First-principles data

crystal & method & remark & result \\
\hline
GeO2, doped with 10^16 cm⁻³ Ga, grown at 900 °C with anion share 1 and 10^−0.5 bar of hydrogen, annealed at 900 °C & our DFT code (r2SCAN) & hydrogen from H2 or its compound with the anion, whichever gives it the lower chemical potential & Fermi level at 300 K 0.217 eV; acceptor level above the valence band maximum 0.112 eV; log₁₀ of the solute saturation concentration in cm⁻³ 20.20 \\
GaN (dopant: Mg, doping density: 10^15.6/cm³, growth: 750 °C at anion share 0) & our DFT code (r2SCAN) & - & Fermi level at 300 K 0.269 eV \\
ZnO, doped with 10^15.3 cm⁻³ Li, grown at 1000 °C with anion share 1 and 10^0 bar of hydrogen, annealed at 950 °C & VASP (PBEsol with hybrid band edges) & hydrogen from H2 or its compound with the anion, whichever gives it the lower chemical potential & Fermi level at 300 K 1.42 eV; log₁₀ of the solute saturation concentration in cm⁻³ 20.61; supersaturation Δμ -1.47 eV \\